First-principles data

| Crystal | Space group | System | Theory | Remark | Result |
|---|---|---|---|---|---|
| CaAg2Bi2 | Cmcm, No. 63 | - | r²SCAN | - | volume per atom 25.6 Å3/atom |
| USbSe4 | C2/m | - | r²SCAN | - | interlayer slip barrier per unit area 0.62 meV Å⁻²; interlayer sliding barrier (at the harder gap if there are two) 0.62 meV Å⁻² |
| Sc6Cu5Ge | Immm, No. 71 | - | r²SCAN | - | modulus of rigidity (G) 42 GPa; E 111 GPa |
| (0 0 1)-oriented Hf4ZrN6 surface | Cmcm, No. 63 | - | the study of adsorption in HSE06+D4 (starting from r2SCAN's structures) | - | CO adsorption energy (HSE06+D4) -0.99 eV |
| Ca5Rh | Pnma | - | r²SCAN | - | volume per atom 34.4 Å3/atom |
| Rb16MgFe15F48 | Fmmm, No. 69 | - | r2SCAN+U | - | net magnetic moment μ 0.05 μ_B/atom |
| Ba3Cu2O6 | I4/mmm, No. 139 | - | r²SCAN | - | volume per atom 15.2 Å3/atom |
| Bi11In20WSe48 | P1, No. 1 | - | r2SCAN+rVV10 | - | largest local moment 1.69 μB; μ_0M 0.00 T; energy gain of the FM state over the most stable alternative spin configuration -3 meV per magnetic atom |
| (10-10)-oriented Sc2MoO6 surface | P321, No. 150 | - | PET-MAD, on structures that it relaxed and DFT didn't | on (10−10), C next to Sc, H to O | machine-learned force field (MLFF) energy of side-by-side CH4 dissociation products at MLFF-optimized geometries 0.29 eV |
| CaAgMg28Cr2O32 | Fmm2, No. 42 | - | HSE | the magnetic order is undecided | largest local moment 2.98 μB; μ_0M 0.13 T |
| Li3NbS4 | P-43m | neutral S vacancy, S-rich | r²SCAN | - | defect formation enthalpy ΔH_f 4.10 eV |
| ZrAuCd | P6_3/mmc, No. 194 | - | r²SCAN | - | ρ_calc 11.17 g cm⁻³; ΔE vs. competing phases -46 meV per atom; cohesive energy of the solid 3.87 eV per atom; total DOS at the Fermi energy 0.49 per eV per atom |
| Heusler Ir2MnGa | - | - | r²SCAN | - | transport spin polarisation P_t (negative for minority spin) 0.00 %; lowest Drude plasma frequency in any crystal direction 4.51 eV; largest principal value of the plasma frequency tensor 4.51 eV; resistivity scaling figure of merit ρ_0 × λ 12.8 10⁻¹⁶ Ω m²; ρ_0λ along the optimal transport axis 12.8 10⁻¹⁶ Ω m²; highest ρλ among the transport axes 12.8 10⁻¹⁶ Ω m² |
| InAlP2 | P-4m2, No. 115 | Zn dopant on an Al site (Zn_Al) | r2SCAN, against HSE06's band edges | - | acceptor level above the VBM 0.10 eV; deepest defect level measured from the nearest band edge 0.10 eV |
| (1 0 1)-oriented calcium tetraboride surface | Pnma, No. 62 | - | the study of adsorption in HSE06+D4 (starting from r2SCAN's structures) | - | O* adsorption energy ΔE_ads (hybrid DFT, HSE06+D4) -2.59 eV; S* adsorption energy ΔE_ads (hybrid DFT, HSE06+D4) -3.38 eV; HSE06+D4 adsorption energy difference (O minus S) 0.789 eV |
| chalcopyrite copper aluminium diselenide | I-42d, No. 122 | - | DD-RSH-CAM with spin-orbit coupling | - | calculated smallest vertical gap relative to the band gap E_g, both from DD-RSH-CAM 0.00 eV |